First-principles data

crystal & symmetry & case & method & result & expt. \\
\hline
InSiAsS & R3m & - & HSE06 with spin-orbit coupling where it matters, over all directions & electron effective mass 0.35 mₑ & - \\
rubidium barium bismuth oxide RbBa2Bi2O7 & #139 & - & r²SCAN & shear elastic modulus 54 GPa; elastic modulus (E) 137 GPa & - \\
Li2HfPt2Ag & P4/mmm & (103) surface & PBEsol & E_surf 1.28 J/m² & - \\
Cu2SiS3 & Cmc21 & - & Boltzmann equation in r²SCAN & coherence fraction κ_C/(κ_P + κ_C) at room temperature from r2SCAN BTE calculations 1.91 %; max-to-min anisotropy ratio of the phonon thermal conductivity at room temperature from r²SCAN BTE calculations 1.09; smallest principal value of the lattice thermal conductivity tensor at room temperature from the Boltzmann transport equation with r²SCAN 5.81 W/(m·K); mean fractional phonon linewidth at room temperature from r²SCAN Boltzmann transport calculations 2.98 %; r2SCAN direction-averaged lattice thermal conductivity κ_L at room temperature 6 W/(m·K) & thermal conductivity = 2.3 W/(m K) (high-temperature form, 300 K) \\